Calculated properties

## Ba2AcAu3Si3 (P-6m2)
r2SCAN+rVV10 results
ħω_p (largest principal component): 4.73 eV
plasma frequency spread Δω_p (max − min): 4.09 eV

## cubic RbBH₄ (#216)
r2SCAN+rVV10 results
formation energy with respect to competing phases: -123 meV atom⁻¹

## Ge₂SiO₆ (#149)
r2SCAN+rVV10 results
cell volume per atom: 8.6 Å³/atom

## RuCoS₄ (#14)
time-dependent LDA results
main peak position of the TDDFT energy-loss function: 24.4 eV